## gaseous Mg(NH2)(NEt2), name: amido(diethylamido)magnesium
binary-encounter-Bethe (BEB) theory on G0W0 levels//ωB97X-D3(BJ) results
remark: not checked against measurements
electron energy at which the ionization cross section peaks: 70 eV

## clean Ru(0001), band of the in-plane vibration of H bonded to three Ru (the lower in wavenumber of 2 such; one mode per cell) at the reacting site after the step NMe2* → MeN=CH2* + H* (earlier: NMe2 is adsorbed alone), 1.0 nm² cell
rev-vdW-DF2 results
remark: not checked against measurements; the product may have lower forms
infrared intensity I_⊥ (per cell, field perpendicular to the surface plane): 0.0 km/mol

## α-cristobalite SiO2(101) with 4.9 single silanols per nm², reaction O-SiMe(OMe)2* + H2O → O-SiMe(OH)(OMe)* + MeOH (co-reactant's ligand exchange; following O-H* + SiMe(OMe)3 → O-SiMe(OMe)2* + MeOH; the grafted Si is bonded to one O of the surface), 1.63 nm² cell
rev-vdW-DF2//r2SCAN+rVV10 results
remark: not checked against measurements
energy change on reactant adsorption (adsorbed minus separated): -0.69 eV
reaction energy from separated reactants to separated products: 0.10 eV
E_rxn at the preferred site among those considered (non-interacting reactants to non-interacting products): -0.02 eV
pre-desorption reaction energy E_rxn (vs. separated reactants): -0.70 eV
gaseous product desorption energy: 0.81 eV

## 4H-SiC (P63mc), Mg on Si's site next to vanadium (V, which isn't a vacancy) on Si's site, 4H polytype, charge -2, spin 1/2, on the quasi-cubic site of Si and the quasi-cubic site of Si, about C1 symmetry, nucleus: V with 4 C at 1.85 to 2.01 Å, part of the defect and with the most spin
hybrid DFT (HSE06) results
remark: not checked against measurements
⁵¹V quadrupolar coupling constant: -4.54 MHz
EFG asymmetry parameter η: 0.47

## bare InAs(110) surface, band of the Hf-Cl stretch of Cl bonded to Hf (the lower in wavenumber of 2 such; one mode per cell) at the reacting site after the step HfCl4 → HfCl3* + Cl*, 1.6 nm² cell
DFT (PBEsol) results
remark: the product may have lower forms
harmonic frequency: 352 1/cm

## RhHCl₂ + SiH₄ → RhH₂Cl + SiH₃Cl (gas-phase ligand exchange)
transition-state theory with Eckart tunneling on PW6B95-D3(BJ)//ωB97X-D3(BJ) results
remark: not checked against measurements; the pair may lose H2 instead; needs a change of spin, so may be far slower; a path in another spin may be far faster
log10 of the high-pressure-limit rate constant (cm³ molecule⁻¹ s⁻¹) for the triplet pathway at 100 °C: -22.2
log10 of the high-pressure-limit rate constant (cm³ molecule⁻¹ s⁻¹) for the triplet pathway at 200 °C: -20.4
log10 of the high-pressure-limit rate constant (cm³ molecule⁻¹ s⁻¹) for the triplet pathway at 300 °C: -19.1
log10 of the high-pressure-limit rate constant (cm³ molecule⁻¹ s⁻¹) for the triplet pathway at 400 °C: -18.2

## bixbyite In₂O₃ (Ia3̄), Y at the In position, C2-symmetric In site, charge +2, no free-carrier scattering, 1e20 defects/cm³
r2SCAN + T-matrix and Boltzmann transport results
remark: this method missed its lab check on dopants that give free carriers; the defect's scattering is probably a little low
LTC at 300 K with the defect modelled solely by changes in interatomic force constants: 11.0 W/m·K

## cubic ordered Ga₀.₇₅Al₀.₂₅P (P4̄3m), Au at the Al position, an ordered alloy
hybrid DFT (HSE06) results
remark: spin-orbit coupling matters here, and is left out; less sure for a partly filled d or f shell
(0/+1) thermodynamic transition level above the valence band edge: 0.21 eV
(0/+1) thermodynamic transition level below the conduction band edge: 2.08 eV
(−1/0) thermodynamic transition level above the valence band edge: 0.77 eV
(−1/0) thermodynamic transition level below the conduction band edge: 1.51 eV
(−2/−1) thermodynamic transition level above the valence band edge: 1.15 eV
(−2/−1) thermodynamic transition level below the conduction band edge: 1.13 eV